DFT results

vacuum-separated HfO2 (010) slab containing 6 cation planes and constructed from the non-centrosymmetric orthorhombic structure (space group Pca2_1), c as the polar axis, 1 O removed from each side per 26 Å² cell, 2 F added for every O removed by one-shot HSE06 on r²SCAN+rVV10 orbitals and geometries (remark: this method missed its lab check; the k-mesh can miss a band edge) → ionisation energy from the bulk band edge (mean of both faces) 9.84 eV